| crystal | case | theory | remark | E° vs SHE [V] |
|---|---|---|---|---|
| the aqueous half-reaction [Fe(CN)2(H2O)4]⁺ + e⁻ ⇌ [Fe(CN)2(H2O)4] | ligand, in any protonation state: cyanide | LC-ωPBE-D3(BJ)/SMD//B3LYP-D4 with no outer waters and a literature proton hydration energy | the same calculation in ωB97M-V/SMD missed its lab check; the method's mean absolute error on like measurements is 0.44 V | 1.45 |
| aqueous half-reaction [Ce(C2H4O2)(OH)(H2O)7]³⁺ + e⁻ ⇌ [Ce(C2H3O2)(H2O)7]²⁺ + H2O | ligand, in any protonation state: acetate | PBE0-D3(BJ)/SMD//B3LYP-D4 with no outer waters and a literature proton hydration energy | the same calculation in ωB97M-V/SMD missed its lab check; the method's mean absolute error on like measurements is 0.38 V | 2.33 |
| aqueous half-reaction [Ni(OH)(H2O)5]²⁺ + H⁺ + e⁻ ⇌ [Ni(H2O)6]²⁺ | - | ωB97M-V/SMD//B3LYP-D4 with 12 explicit outer waters | the method's mean absolute error on like measurements is 0.19 V; a ligand is largely a radical, so the oxidation state is only formal | 2.68 |
| aqueous half-reaction [Cu(C3H4N2)2(H2O)3]²⁺ + e⁻ ⇌ [Cu(C3H4N2)2]⁺ + 3 H2O | ligand, in any protonation state: imidazole | ωB97M-V/SMD//B3LYP-D4 with 12 explicit outer waters | the method's mean absolute error on like measurements is 0.19 V | 0.25 |
| aqueous half-reaction [Cu(H2O)6]²⁺ + e⁻ ⇌ [Cu(H2O)4]⁺ + 2 H2O | - | PBE0-D3(BJ)/SMD//B3LYP-D4 with 12 explicit outer waters | the method's mean absolute error on like measurements is 0.19 V | 0.37 |
| the aqueous half-reaction [MnO3(OH)] + H⁺ + e⁻ ⇌ [MnO2(OH)2] | - | r2SCAN-D4/SMD//B3LYP-D4 with no outer waters | the same calculation in ωB97M-V/SMD missed its lab check; the method's mean absolute error on like measurements is 0.26 V | 1.25 |
| aqueous half-reaction [SnCl3(OH)(H2O)2] + 2 e⁻ ⇌ [SnCl3(OH)]²⁻ + 2 H2O | - | ωB97M-V/SMD//B3LYP-D4 with 12 explicit outer waters plus a DLPNO-CCSD(T) correction found without them | the method's mean absolute error on like measurements is 0.09 V; a species often fell apart among outer waters | -0.16 |
| aqueous half-reaction [Fe(CN)4(H2O)2]⁻ + e⁻ ⇌ [Fe(CN)4(H2O)2]²⁻ | ligand, in any protonation state: cyanide | ωB97M-V/SMD//B3LYP-D4 with no outer waters and a literature proton hydration energy | this method missed its lab check; the method's mean absolute error on like measurements is 0.49 V; a species may have a lower form | 0.45 |
| aqueous half-reaction [VO2Cl2(OH)]²⁻ + H⁺ + e⁻ ⇌ [VOCl2(OH)2]²⁻ | - | LC-ωPBE-D3(BJ)/SMD//B3LYP-D4 with no outer waters | the same calculation in ωB97M-V/SMD missed its lab check; the method's mean absolute error on like measurements is 0.44 V | 0.99 |
| aqueous half-reaction [Ir(OH)6]²⁻ + e⁻ ⇌ [Ir(OH)6]³⁻ | - | ωB97M-V/SMD//B3LYP-D4 with no outer waters and a literature proton hydration energy | this method missed its lab check; the method's mean absolute error on like measurements is 0.49 V | -0.69 |
| aqueous half-reaction [Cu(C4H4NO2)(H2O)4]⁺ + e⁻ ⇌ [Cu(C4H4NO2)(H2O)] + 3 H2O | ligand, in any protonation state: succinimidate | ωB97M-V/C-PCM//B3LYP-D4 with no outer waters and a literature proton hydration energy | the same calculation in ωB97M-V/SMD missed its lab check | 0.65 |
| aqueous half-reaction [SnF(OH)3(H2O)2] + 2 H⁺ + 2 e⁻ ⇌ [SnF(OH)(H2O)2] + 2 H2O | - | ωB97M-V/SMD//B3LYP-D4 with 12 explicit outer waters plus a DLPNO-CCSD(T) correction found without them | the method's mean absolute error on like measurements is 0.09 V | 0.10 |
| aqueous half-reaction [Fe(C2H5NO2)(OH)(H2O)4]²⁺ + e⁻ ⇌ [Fe(C2H4NO2)(H2O)4]⁺ + H2O | ligand, in any protonation state: glycinate | ωB97M-V/SMD//B3LYP-D4 with no outer waters and a literature proton hydration energy | this method missed its lab check; the method's mean absolute error on like measurements is 0.49 V | 1.26 |
| the aqueous half-reaction [MoOCl(OH)2(H2O)2] + H⁺ + e⁻ ⇌ [MoCl(OH)3(H2O)2] | - | LC-ωPBE-D3(BJ)/SMD//B3LYP-D4 with no outer waters | the same calculation in ωB97M-V/SMD missed its lab check; the method's mean absolute error on like measurements is 0.44 V | -0.03 |
| aqueous-phase redox equilibrium [SbF2(OH)4]⁻ + 2 e⁻ + 2 H⁺ ⇌ [SbF2(OH)2]⁻ + 2 H2O | - | PBE0-D3(BJ)/SMD//B3LYP-D4 with no outer waters | the same calculation in ωB97M-V/SMD missed its lab check; the method's mean absolute error on like measurements is 0.38 V | 0.56 |
| aqueous half-reaction [Ce(H2O)9]⁴⁺ + e⁻ ⇌ [Ce(H2O)8]³⁺ + H2O | - | LC-ωPBE-D3(BJ)/SMD//B3LYP-D4 with no outer waters and a literature proton hydration energy | the same calculation in ωB97M-V/SMD missed its lab check; the method's mean absolute error on like measurements is 0.44 V | 3.33 |
| aqueous [Ru(OH)3(H2O)3]⁺/[Ru(OH)3(H2O)3] redox couple | - | ωB97M-V/SMD//B3LYP-D4 with no outer waters and a literature proton hydration energy | this method missed its lab check; the method's mean absolute error on like measurements is 0.49 V | 0.74 |
| aqueous half-reaction [MoOF5]⁻ + e⁻ ⇌ [MoOF5]²⁻ | - | ωB97M-V/SMD//B3LYP-D4 with no outer waters and a literature proton hydration energy | this method missed its lab check; the method's mean absolute error on like measurements is 0.49 V | 0.87 |
| aqueous half-reaction [MoO3Cl]⁻ + 2 H2O + H⁺ + e⁻ ⇌ [MoOCl(OH)3(H2O)]⁻ | - | ωB97M-V/SMD//B3LYP-D4 with 12 explicit outer waters | the method's mean absolute error on like measurements is 0.19 V | 0.44 |
| aqueous half-reaction [VOF2(HF)2(H2O)]⁺ + e⁻ ⇌ [VF4(H2O)2] | - | PBE0-D3(BJ)/SMD//B3LYP-D4 with no outer waters and a literature proton hydration energy | the same calculation in ωB97M-V/SMD missed its lab check; the method's mean absolute error on like measurements is 0.38 V | 2.81 |
| reduction half-cell [SnCl3(H2O)3]⁺ + 2 e⁻ ⇌ [SnCl3]⁻ + 3 H2O (aqueous) | - | ωB97M-V/SMD//B3LYP-D4 with no outer waters and a literature proton hydration energy | this method missed its lab check; the method's mean absolute error on like measurements is 0.49 V | 0.72 |
| aqueous half-reaction [Ir(OH)2(H2O)4]²⁺ + H⁺ + e⁻ ⇌ [Ir(OH)(H2O)5]²⁺ | - | r2SCAN-D4/SMD//B3LYP-D4 with 12 explicit outer waters | the method's mean absolute error on like measurements is 0.30 V | 0.66 |
| aqueous [Fe(C6H4O2)(H2O)4]⁺/[Fe(C6H4O2)(H2O)4] redox couple | ligand, in any protonation state: catecholate | r2SCAN-D4/SMD//B3LYP-D4 with 12 explicit outer waters | the method's mean absolute error on like measurements is 0.30 V; a ligand is largely a radical, so the oxidation state is only formal | -0.23 |
| the aqueous half-reaction [CeO(H2O)6]²⁺ + e⁻ ⇌ [Ce(OH)2(H2O)5]⁺ | - | ωB97M-V/SMD//B3LYP-D4 with 12 explicit outer waters | the method's mean absolute error on like measurements is 0.19 V | 1.08 |